Computed values

* Cu$_{2}$TlSe$_{2}$ (No. 139): PW91 DOS within ~0.2 eV of E$_{F}$ 0.456 states/eV per atom
* Sr$_{2}$TiRuO$_{6}$ (No. 123), -2.25% biaxial strain in (001), no Poisson relaxation: PBEsol DOS within ~0.2 eV of E$_{F}$ 0.314 states/eV per atom, E(ε) − E(0) 20.07 meV atom⁻¹, half-trace of the in-plane stress tensor (compression negative) -12.44 GPa
* In$_{2}$CuSn (No. 12), external pressure of 1.5 GPa: PBEsol DOS within ~0.2 eV of E$_{F}$ 0.384 states/eV per atom, Fermi velocity averaged over the Fermi surface 11.18 10⁵ m/s
* CsRbAgAuCl$_{6}$ (No. 216): TPSS DOS within ~0.2 eV of E$_{F}$ 0.246 states/eV per atom
* Ge2VSbSe5 (P3m1): PBE+D2 DOS within ~0.2 eV of E$_{F}$ 0.351 states/eV per atom, near-E$_{F}$ spin polarization 97.02 %, maximum local spin moment 1.916 μ_B
* WMoGe$_{2}$Si$_{2}$ (No. 12), biaxially strained by +0.75% in the (010) plane: PBEsol DOS within ~0.2 eV of E$_{F}$ 0.156 states/eV per atom, E(ε) − E(0) 2.219 meV atom⁻¹, half-trace of the in-plane stress tensor (compression negative) 3.337 GPa
* PtIrSi$_{2}$ (No. 31): PBEsol DOS within ~0.2 eV of E$_{F}$ 0.132 states/eV per atom
* Ca (No. 225), external pressure of 8 GPa: rSCAN DOS within ~0.2 eV of E$_{F}$ 0.853 states/eV per atom, Fermi velocity averaged over the Fermi surface 2.954 10⁵ m/s
* Co$_{5}$Cu$_{3}$ (No. 187), with the lattice vectors of Co$_{5}$Pd$_{3}$: PBE DOS within ~0.2 eV of E$_{F}$ 0.900 states/eV per atom, near-E$_{F}$ spin polarization -63.11 %, maximum local spin moment 1.752 μ_B
* rutile WO$_{2}$ (No. 136): WC DOS within ~0.2 eV of E$_{F}$ 0.244 states/eV per atom
* Ti$_{4}$InAlN$_{2}$ (No. 187), +2.4% biaxial strain in (11$\bar{2}$0), no Poisson relaxation: LDA DOS within ~0.2 eV of E$_{F}$ 0.518 states/eV per atom
* PrZnPO (R-3m): PBEsol DOS within ~0.2 eV of E$_{F}$ 1.639 states/eV per atom, near-E$_{F}$ spin polarization 100 %, maximum local spin moment 1.857 μ_B